monoclinic Ce2Ta4C5(31-3) surface (space group C2/m)
functional: r²SCAN
surface energy: 1.6 J/m²

hexagonal NbMnSi (space group P-62m)
functional: SCAN
magnetic moment: 0.0 μB per atom

monoclinic Mg7Nb18O36 (space group Pm)
functional: GGA-PBEsol
formation energy: -2.6 eV per atom

YbSc2ZrS6 (space group C2/m)
functional: r2SCAN+rVV10
remark: the magnetic order is undecided
largest atomic moment: 0.16 μB
magnetisation: 0.00 T
size of the spin polarisation at Fermi level: 52 %
lead of parallel spins over the best other order: 1 meV per magnetic atom

MnPtB (space group Cmcm)
functional: r²SCAN
density: 12.47 g/cm³
energy above competing phases: 110 meV/atom
cohesive energy: 5.44 eV/atom
states at Fermi level: 0.36 per eV per atom

orthorhombic Ta3Nb4B4C4(001) surface (space group Immm)
functional: RPBE
remark: on (001), O next to Nb, H to C and Nb
barrier to splitting gaseous H2O in RPBE: 0.44 eV
barrier to splitting adsorbed H2O in RPBE: 0.70 eV
transition-state energy for splitting H2O in RPBE: 0.44 eV

monoclinic Nb2SbSe2 (space group P21/m)
functional: r2SCAN+rVV10
volume: 22 Å³ per atom

monoclinic Ba2MgSnTe4 (space group P2/m)
functional: r²SCAN
bulk modulus: 37 GPa

Mn2Fe7Si3 (space group P21/m), (101) surface
functional: r²SCAN
surface energy: 1.7 J/m²

Cm3O (space group P6322)
functional: r²SCAN
shear modulus: 32 GPa
Young's modulus: 83 GPa

AlAs (space group Pbam)
functional: r2SCAN+rVV10
density: 3.65 g/cm³
energy above competing phases: 45 meV/atom
cohesive energy: 3.97 eV/atom
experimental value: AlAs (F-43m): density 3.7 g/cm³; AlAs (zincblende, F-43m): cohesive energy 774 kJ/mol (heat of atomization at 298 K, from thermochemical data)

orthorhombic RbPbLaF6 (space group Imm2)
functional: r2SCAN+U
magnetic moment: 0.0 μB per atom

trigonal BaRu2O6 (space group P-31m)
functional: r²SCAN
shear modulus: 38 GPa
Young's modulus: 100 GPa

orthorhombic HgCdTeSe (space group I212121)
functional: r2SCAN+rVV10
volume: 32 Å³ per atom

tetragonal CuAu2NbSe4(001) surface (space group P-42m)
functional: r2SCAN+rVV10
surface energy: 0.5 J/m²

trigonal Rb2Ba4Mn5TeO18 (space group P-3m1)
functional: r2SCAN+U
mean surface energy of the equilibrium shape: 0.58 J/m²
share of the equilibrium shape on its main form of face: 72 %
flatness of the equilibrium shape: 1
elongation of the equilibrium shape: 2.86
sphericity of the equilibrium shape: 0.82
formation energy of a 5 nm particle: -2.155 eV per atom